Calculated properties

r2SCAN meta-GGA gives a (110) surface slab of intermetallic IrNiCuAl (ca. 8 Å thick, outermost aluminum exchanged for cobalt) a magnetization M of 0.5 μ_B/atom. r2SCAN meta-GGA gives an Al substitutional on Fe in intermetallic ScMnFe₄ (F-43m) (1 out of 16) an energy of substitution of -1.2 eV. DFT-LDA gives Ag₃Zn₆GaB₂O₁₂ (I222) a calculated VBM–CBM gap of 0.3 eV. SG4 predicts that intermetallic Ti₂TaCu₆(11-20) (P6/mmm) (10.9-Å-thick slab) has a calculated VBM–CBM gap of 0.0 eV. SevenNet-0 (machine-learned potential) predicts that Ti2W10Al3Cu (Fmm2) has an enthalpy of mixing ΔH_mix from the P-4m2 end members TiW₅Al₂ and TiW₅Cu₂ of -29.52 meV/atom. TM predicts that TiRu3RhAl3 (P4mm) has a DOS within ~0.4 eV of E_F of 0.536 states/eV per atom. DFT (PBEsol) predicts that intermetallic CuSn₂(001) (Pnma) (5.9-Å-thick slab) has a vacuum work function of 4.3 eV. HSE06 hybrid DFT predicts that the (100) surface of yttrium scandium indium nitride Y₂ScInN₄ (Pmm2) (11.9-Å-thick slab) has a ⟨d_NN⟩ of 2.274 Å, a z_max − z_min of the slab's atomic positions of 9.609 Å and a minimum distance between any two atoms of 2.155 Å. DFT (PBEsol) gives the hafnium manganese germanide Hf₂Mn₃Ge₄ (Fmmm) a magnetization M of 0.5 μ_B/atom. r2SCAN meta-GGA predicts that intermetallic Rh₃Cu(11-20) (P-6m2) (5.3-Å-thick slab) has a DOS within ~0.2 eV of E_F of 1.611 states/eV per atom. r2SCAN meta-GGA predicts that intermetallic Ca₂Pt₂In(010) (C2/c) (8.5-Å-thick slab) has a calculated VBM–CBM gap of 0.0 eV. MS0 gives LaTe₂S (Cmcm) a DOS within ~0.2 eV of E_F of 0.160 states/eV per atom. PET-MAD-S 1.6 (machine-learned potential) predicts that a Cu substitutional on Sn in SnGe₅SeTe₅ (P1) (1 out of 4) has an energy of substitution of 0.3 eV. HSE06 hybrid DFT gives Zn₅SSe₂Te₂(100) (I-4m2) (8.2-Å-thick slab) a conduction band minimum below the vacuum level of 3.3 eV. DFT-LDA predicts that the (11-20) surface of lead tin telluride PbSnTe₂ (R3m) (8.8-Å-thick slab) has an E_vac − E_VBM of 4.8 eV. HSE06 hybrid DFT gives Sr₄O₃F₂(001) (C2/m) (15.3-Å-thick slab) an E_vac − E_VBM of 5.5 eV.